DFT results

PBEsol run on VTa2NbO8 (space group Cmm2) finished: net magnetization = 0.27 μB/atom
WC run on awaruite (FeNi3), 7.5 GPa finished: net magnetization = 1.18 μB/atom; vs experiment: FeNi3 (Cu3Au type, Pm-3m) at ambient pressure: saturation moment per atom = 1.2 μB (0 K, ordered state)
PBEsol run on CdCoO2 (space group R-3m), -2.4% equibiaxial strain in (11-20) finished: net magnetization = 0.76 μB/atom
LDA run on rhombohedral F3Ni (space group R-3c) finished: net magnetization = 0.25 μB/atom
LDA run on CuO6Zn5 (space group Cm) finished: net magnetization = 0.00 μB/atom
LDA run on VMnB4 (space group Pmmm) finished: net magnetization = 0.24 μB/atom
PBE+U run on PbCrBO4 (space group Pnma) finished: net magnetization = 0.00 μB/atom
BLYP run on AlNi2O6V (space group R3) finished: net magnetization = 0.40 μB/atom